amorphous ZrF4, reaction Zr* + 4 F* + 3 HCl(g) → Zr vacancy + ZrFCl3(g) + 3 HF(g) at a top Zr atom (originally bonded to 6 F), 1.39 nm² cell
functional: RPBE//r2SCAN+rVV10
remark: r2SCAN+rVV10 missed its lab check on which materials etch; one site of one small amorphous model
overall reaction energy, normalized per atom removed: 2.06 eV

w-AlN:In with In at 16.7% of cation sites, (0001) film, 0% biaxial strain, one Al₄₀In₈N₄₈ SQS
functional: r2SCAN+rVV10
calculated density: 4.156 g/cc
effective polar phonon frequency perpendicular to c: 631 cm⁻¹
effective polar phonon frequency (∥ c): 583 cm⁻¹

LuRh [Pm-3m]
functional: PBEsol + Boltzmann transport with electron-phonon scattering
remark: the same calculation in r2SCAN missed its lab check on Hall coefficients for a constant mean free path; may not be converged
normal Hall coefficient at 295 K (low field, negative for n-type conduction): 1.07 ×10⁻¹⁰ m³/C
Hall mobility limited by electron-phonon scattering at T = 295 K: 28 cm²/Vs

monolayer penta-PdSe₂ (free-standing) containing S_Se
functional: rev-vdW-DF2
remark: not checked against measurements
formation energy when neutral (from α-S and solid Se): -0.05 eV

SiH₂ adsorbed on the clean Ru(0001) surface, coverage 0.99 per nm², reacted: split into SiH (on Ru) and H (on Ru), 1 Si-H bond opened
functional: RPBE
remark: the same calculation in r2SCAN+rVV10 missed its lab check; other products may be lower
reaction energy for chemisorption from the gas, with reaction at the surface (negative = exothermic): -4.25 eV

amorphous InGaZnO4 (cooled at 270 K/ps), O atom (bonded to 1 In, 1 Ga and 1 Zn; 3.31 Å from the defect) at an O vacancy (charge 0; the missing O was bonded to 2 In, 1 Ga and 1 Zn; nearest metals Ga at 1.5 Å, Zn at 2.2 Å, In at 2.3 Å, In at 2.8 Å and Ga at 3.3 Å)
functional: r2SCAN meta-GGA
remark: not checked against measurements; a learned potential made the glass; with the core hole its sign may differ
O 1s binding energy shift in the initial-state approximation, relative to the O mean in the pristine film: -0.04 eV
initial-state chemical shift of the O 1s XPS binding energy from the same atom's defect-free value: 0.02 eV

methylated silica glass (SiCOH) with three Si atoms for every two methyl groups (simulation cell Si₂₇C₁₈O₄₅H₅₄), reaction Si-O + NH3 → Si-NH2 + H-O of one molecule with one Si-O bond, breaking one 1.63 Å bond, chosen for its low saddle-point energy, between an attacked Si with 4 O ligands and a leaving O linking 2 Si at an angle of 126°
functional: PBE0-D3(BJ) on r2SCAN+rVV10 geometries
remark: not checked against measurements; the glass is a bond-switching model
E(pre-reaction complex) − E(empty glass) − E(free molecule): -0.38 eV

SiCl4 adsorbed on bare β-Si3N4(10-10), coverage 0.76 per nm², intact
functional: RPBE-D3//r2SCAN+rVV10
remark: not checked against measurements; at best metastable, as a reacted form is lower in r2SCAN+rVV10
Ead (negative values indicate attraction to the surface): -0.73 eV

GaP, F interstitial defect, charge state -1
functional: r2SCAN meta-GGA
d_F–Ga (4 nearest Ga): 2.25 Å
spring constant along the F–Ga axis for each of the 4 nearest Ga atoms: -0.4 eV/Å²
d_F–P (6 nearest P): 2.81 Å
spring constant along the F–P axis for each of the 6 nearest P atoms: 2.3 eV/Å²

gas-phase dissociative ionization e⁻ + EtC≡CEt → CH3CH2CC + C2H5⁺ + 2 e⁻, parent molecule: 3-hexyne
functional: CCSD(T)//ωB97X-D3(BJ)
thermochemical reaction threshold ΔE(0 K): 13.38 eV

amorphous In-Ga-Zn-O (In:Ga:Zn = 1:1:2), O atom (bonded to 1 In, 1 Ga and 1 Zn; 2.72 Å from the defect) at an O vacancy holding two H (charge 0; as two H on metals; the missing O was bonded to 1 In, 1 Ga and 2 Zn; nearest metals In at 1.9 Å, Zn at 2.4 Å, Zn at 2.4 Å, Ga at 2.7 Å and Zn at 3.4 Å)
functional: HSE06 on r2SCAN geometries
remark: such values missed their lab check; a learned potential made the glass; includes a lasting rearrangement of the glass; the sign means little, as η is near 1
¹⁷O quadrupole coupling C_Q (eQV_zz/h): 3.67 MHz

gas-phase oxidative addition Ru(PhEt) + SiH2Cl2 → Ru(SiH2Cl)(PhEt)Cl, PhEt: ethylbenzene
functional: ωB97X-D3(BJ)
d(Si–Cl) of the broken bond in the product: 3.05 Å
product Mayer bond order for the broken silicon–chlorine bond: 0.05
new Ru–Si bond length in the product: 2.27 Å
BO_Mayer(Ru–Si) of the new bond in the product: 0.90
new Ru–Cl bond length in the product: 2.35 Å
BO_Mayer(Ru–Cl) of the new bond in the product: 0.79

vacuum-separated HfO₂ (100) slab containing 5 cation planes and constructed from the tetragonal structure (space group P42/nmc), indexed with a = 3.6 Å, b = 3.6 Å, c = 5.2 Å, no adsorbates
functional: HSE06 on r2SCAN+rVV10 geometries
remark: not checked against measurements; the k-mesh can miss a band edge
average ionization potential of the two surfaces: 6.07 eV
electron affinity referenced to the mean vacuum level of the two surfaces: 1.43 eV
calculated bandgap (counting any surface states): 4.6 eV

Ta_6 cluster on low-cristobalite SiO₂(101) with 4.9 single silanol groups per square nanometre, unreacted with the surface
functional: r2SCAN+rVV10
remark: this method missed its lab check; may include a change of the surface itself; rests on an intact structure that is metastable against reacting with the surface; the flat form isn't level
energy of the heaped or upright form less the flat-lying form: -3.95 eV

SiH₂N(CH₃)₂ adsorbed on Si-terminated MnP-type RhSi(011) (axes b < a < c)
functional: r2SCAN+rVV10//rev-vdW-DF2
remark: the same calculation in rev-vdW-DF2 missed its lab check
formation energy ΔEf with respect to gaseous CH₄, NH₃, SiH₄ and H₂: -0.73 eV

ε-Cu₃Sn [#59], with lattice parameters ordered a < b
functional: RPBE
remark: not checked against measurements
total Fermi surface area, summed over both spins: 29.4 Å⁻²
average Fermi velocity: 10.4 ×10⁵ m/s
Fermi-level DOS per atom: 0.273 states/(eV atom)

Ge [#227], Al on Ge's site at the 90° Shockley partial, Burgers vector 1/6⟨112⟩, line along ⟨110⟩, glide plane (111), core structure: glide set, with the double-period reconstruction, one defect per 16.1 Å of line
functional: dielectric-dependent r2SCAN hybrid on r2SCAN geometries
remark: the same calculation in r2SCAN missed its lab check in Si; an electronic state is unsure
binding energy to the dislocation in charge state -1 (positive = attractive): 0.34 eV

surface reaction Rh(cyclo[C(CHCH₃)CHCHCHCH])(chd)(ads) → Rh(chd)(ads) + cyclo[C(CHCH₃)CHCHCHCH](ads) on Rh(111), chd: 1,3-cyclohexadiene
functional: r2SCAN+rVV10//rev-vdW-DF2
remark: the same calculation in rev-vdW-DF2 missed its lab check; the barrier may be far too high, as the path may not begin at the reactant's lowest pose; the saddle is mainly another motion than the bond's breaking; the slab's lower magnetic state isn't used
reaction barrier measured from the adsorbed reactant: 0.64 eV

the reaction Al(CH3)3* → Al(CH3)2* + CH3* on Al/Ni-terminated NiAl(110) precovered with 1.2 acac per nm², 1.64 nm² cell, acac: acetylacetonate
functional: harmonic transition-state theory on RPBE//rev-vdW-DF2
remark: may be too fast, as any rise to the separated fragments isn't counted; the reactant is unbound in this method, so this means little
log10 of the forward rate constant in s⁻¹ at 200 °C: 12.6
log10 of the forward rate constant in s⁻¹ at 300 °C: 12.7
log10 of the forward rate constant in s⁻¹ at 400 °C: 12.8

NO adsorbed on bare Ir(111), coverage 0.98 per nm², intact
functional: RPBE
shortest bond from adsorbate N to surface Ir: 2.08 Å

LiPd2Sn [Fm-3m], r2SCAN structure
functional: HSE06 + Boltzmann transport with a constant mean free path
remark: not checked against measurements; the lattice has imaginary phonons at 295 K in one or more functionals
orbital magnetoresistance with the field perpendicular to the current (three-axis average, field × mean free path = 100 T nm): 0.73 %
orbital magnetoresistance with the field perpendicular to the current (three-axis average, field × mean free path = 1000 T nm): 21 %
three-axis-averaged longitudinal orbital magnetoresistance at Bλ = 100 T·nm: 0.13 %
three-axis-averaged longitudinal orbital magnetoresistance at Bλ = 1000 T·nm: 4.4 %

anatase (O₂Ti), complex of a H interstitial defect and a H interstitial defect, charge +2, C2h symmetry, local vibrational mode: the 2nd highest of 4, shared by the defect's H and H
functional: r2SCAN meta-GGA
Δω_harm (H → D at both defect H atoms): -974.3 cm⁻¹
harmonic H/D frequency ratio with both H atoms of the defect replaced by D: 1.375
¹⁶O → ¹⁸O isotope shift of the harmonic frequency for an O atom 0.98 Å from the defect H atom: -10.7 cm⁻¹

GaN, Na at the Ga position, charge 0, spin 1, about Cs symmetry, nucleus: Na with 4 N at 2.18 to 2.25 Å, part of the defect, 2.25 Å from the atom with the most spin
functional: PBEsol on HSE06 geometries
CQ(²³Na): -3.59 MHz
N↑ − N↓ in the atom's Voronoi cell: 0.038 electrons

w-AlN:B with B at 16.7% of cation sites, (0001) layer, -3% biaxial strain, one quasi-random Al₄₀B₈N₄₈ structure, lowest polarization-inversion path found with no constraint on the path, 48 formula units
functional: r2SCAN+rVV10
remark: not checked against measurements
transition-state energy for polarization switching, relative to the initial polar state: 83.0 meV per formula unit